Calculated properties

DFT-r2SCAN predicts that Fe7Pt in Im-3m, #229 has a largest atomic moment of 2.95 μB, a magnetisation of 2.33 T, a size of the spin polarisation at Fermi level of 24 % and a lead of parallel spins over the best other order of 188 meV per magnetic atom.

DFT-r2SCAN gives Fe2CoAl in Immm, #71 a largest atomic moment of 2.70 μB, a magnetisation of 1.58 T, a size of the spin polarisation at Fermi level of 39 % and a lead of parallel spins over the best other order of 96 meV per magnetic atom.

r2SCAN+U predicts that Y3VO6 in Ia-3, #206 (remark: the magnetic order is undecided) has a largest atomic moment of 1.62 μB, a magnetisation of 0.17 T and a lead of parallel spins over the best other order of 0.0 meV per magnetic atom.

r2SCAN+U gives Cs2VF5 in Pnma, #62 a largest atomic moment of 1.51 μB, a magnetisation of 0.00 T and a lead of parallel spins over the best other order of -6 meV per magnetic atom.

DFT-r2SCAN predicts that Y6VO12 in R-3, #148 has a largest atomic moment of 0.16 μB, a magnetisation of 0.05 T, a size of the spin polarisation at Fermi level of 100 % and a lead of parallel spins over the best other order of 13 meV per magnetic atom.

DFT-r2SCAN gives CuCrZrSe4 in Imma, #74 a largest atomic moment of 2.95 μB, a magnetisation of 0.00 T and a lead of parallel spins over the best other order of -10 meV per magnetic atom.

r2SCAN+U+rVV10 predicts that Ba2FeO3Br in P4/nmm, #129 has a largest atomic moment of 3.75 μB, a magnetisation of 0.00 T and a lead of parallel spins over the best other order of -148 meV per magnetic atom.

DFT-r2SCAN predicts that Sc3Fe7B2 in P63/mmc, #194 has a largest atomic moment of 2.64 μB, a magnetisation of 0.97 T, a size of the spin polarisation at Fermi level of 5 % and a lead of parallel spins over the best other order of 19 meV per magnetic atom.

DFT-r2SCAN gives Cr3Te2S2 in C2/m a largest atomic moment of 3.27 μB, a magnetisation of 0.77 T, a size of the spin polarisation at Fermi level of 100 % and a lead of parallel spins over the best other order of 14 meV per magnetic atom.

r2SCAN+U predicts that zircon-type PrCrO4 (remark: 4f moments left out) has a largest atomic moment of 0.79 μB, a magnetisation of 0.13 T and a lead of parallel spins over the best other order of 3.2 meV per magnetic atom.

r2SCAN+rVV10 gives GdZrF7 in P21, #4 (remark: the magnetic order is undecided) a largest atomic moment of 6.84 μB, a magnetisation of 0.00 T and a lead of parallel spins over the best other order of 0.0 meV per magnetic atom.

DFT-r2SCAN gives Ta4Fe4Si7 in I4/mmm, #139 a largest atomic moment of 1.58 μB, a magnetisation of 0.00 T, a size of the spin polarisation at Fermi level of 0.00 % and a lead of parallel spins over the best other order of -25 meV per magnetic atom.

DFT-r2SCAN gives MnIr4 in I4/m, #87 a largest atomic moment of 3.54 μB, a magnetisation of 0.00 T, a size of the spin polarisation at Fermi level of 0.00 % and a lead of parallel spins over the best other order of -109 meV per magnetic atom.

DFT-r2SCAN predicts that B2 TiCo in Pm-3m, #221 has a largest atomic moment of 1.40 μB, a magnetisation of 0.39 T, a size of the spin polarisation at Fermi level of 66 % and a lead of parallel spins over the best other order of 84 meV per magnetic atom.

r2SCAN+U predicts that NiF3 in R-3 has a largest atomic moment of 1.68 μB, a magnetisation of 0.27 T and a lead of parallel spins over the best other order of 10 meV per magnetic atom.

r2SCAN+rVV10 predicts that V3Te4 in C2/m, #12 (remark: the magnetic order is undecided) has a largest atomic moment of 2.15 μB, a magnetisation of 0.00 T, a size of the spin polarisation at Fermi level of 0.00 % and a lead of parallel spins over the best other order of -3 meV per magnetic atom.